Calculated properties

Formula & Space group & System & Functional & Remark & Result \\
\hline
B$_{2}$BiCaGaO$_{7}$ & Cmm2, #35 & temperature: 600 K & r2SCAN & - & phonon frequency at which cumulative κ$_{lat}$ reaches 50% of the total 66 1/cm; phonon frequency at which cumulative κ$_{lat}$ reaches 90% of the total 412 1/cm \\
Bi$_{2}$Ca$_{2}$Sr & P$\bar{3}$m1, #164 & temperature: 600 K & r²SCAN+rVV10 & - & third-order anharmonic force in classically sampled thermal configurations as a percent of the harmonic force 28; Γ$_{4ph}$ as a percentage of Γ$_{total}$ for heat-carrying phonons 13; percentage contribution of tunneling to thermal conductivity 5 \\
Al$_{3}$CuSe$_{5}$ & P1, #1 & temperature: 600 K & r2SCAN & - & median mean free path (MFP) of heat-conducting phonons 71 nm; median speed of heat-carrying phonons 2.6 km s⁻¹; τ$_{median}$ of heat-conducting phonons 24 ps \\
Sr4As2O & I4/mmm & - & r²SCAN+rVV10 & - & pressure coefficient of the highest-frequency mode 13.0 cm-1/GPa; Grüneisen constant of the highest-frequency vibration 1.87; minimum Grüneisen coefficient of vibrational modes with wavenumbers of at least 50 cm-1 -0.18; bulk modulus (K) 53 GPa \\
B$_{2}$O$_{6}$SrTi & R$\bar{3}$, #148 & - & HSE06 & - & optical permittivity ε$_{opt}$ 3.47; n 1.86; n$_{max}$ − n$_{min}$ 0.196; reflectance R (hν < E$_{g}$) 0.091; electronic polarizability α$_{e}$ 12.1 Å³ per formula unit \\
β-Ga$_{2}$O$_{3}$ & C2/m, #12 & electron transport & HSE06 + spin-orbit coupling & - & thermoelectric power (TEP) at 900 K with doping of 1e+18 per cubic centimetre -471 uV/K; thermoelectric power (TEP) at 900 K with doping of 1e+19 per cubic centimetre -276 uV/K; thermoelectric power (TEP) at 900 K with doping of 1e+20 per cubic centimetre -109 uV/K \\
C$_{4}$Ti$_{3}$V & Cmmm, #65 & - & r2SCAN & - & free-carrier plasma frequency 4.7 eV; rms Fermi velocity 0.53 ×10⁶ m/s; logarithmic average phonon frequency ω$_{log}$ 37 meV; root-mean-square phonon energy ħω_2 weighted by electron–phonon coupling 49 meV; λ⟨ω²⟩ 1200 meV²; energy below which phonons contribute 50% of the EPC constant λ 34 meV \\
CaO$_{12}$Pd$_{3}$Ti$_{4}$ & Im$\bar{3}$, #204 & electron transport & HSE06 + spin-orbit coupling & - & largest ratio of power factor to scattering time at 300 K 31 ×10¹⁰ W/(m K² s); largest ratio of power factor to scattering time at 600 K 63 ×10¹⁰ W/(m K² s); largest ratio of power factor to scattering time at 900 K 77 ×10¹⁰ W/(m K² s) \\
BiSe$_{3}$Te & P2$_{1}$/m, #11 & - & r²SCAN + spin-orbit coupling & The undoped crystal's own electrons and holes change the coefficient by 10 μV/K or more up to 10²¹ per cm³ at 300 K, up to 10²¹ at 600 K and up to 10²¹ at 900 K, and the second set's often at heavier doping and lower temperature too. Those values, of which some even have their sign reversed, hang on the overlap, and on giving electrons and holes the same relaxation time. r2SCAN can close a real gap. HSE06 gives these bands no gap & intrinsic conductivity per relaxation time σ/τ at 300 K along the least conductive axis 20 ×10¹⁸ per Ω m s; intrinsic conductivity per relaxation time σ/τ at 600 K along the least conductive axis 18 ×10¹⁸ per Ω m s; intrinsic conductivity per relaxation time σ/τ at 900 K along the least conductive axis 17 ×10¹⁸ per Ω m s \\
Mn2AlCr3S8 & R-3m & - & r2SCAN & - & rms vibrational amplitude of manganese along a single axis at T = 298 K 0.089 Å; rms vibrational amplitude of aluminum along a single axis at T = 298 K 0.087 Å; rms vibrational amplitude of chromium along a single axis at T = 298 K 0.076 Å; rms vibrational amplitude of sulfur along a single axis at T = 298 K 0.082 Å \\
HfNd$_{2}$S$_{5}$ & Pnma, #62 & temperature: 300 K & r2SCAN & - & a-axis κ$_{ph}$ within one 100 nm crystallite 1.5 W m⁻¹ K⁻¹; grain-interior phonon thermal conductivity parallel to b at 100 nm grain size 2.5 W m⁻¹ K⁻¹; c-axis κ$_{ph}$ within one 100 nm crystallite 2.1 W m⁻¹ K⁻¹ \\
TiTa2C3 & Immm & - & r2SCAN & - & mean coefficient of linear thermal expansion at 1000 K 7.5 10⁻⁶/K; mean coefficient of linear thermal expansion at 1300 K 7.6 10⁻⁶/K \\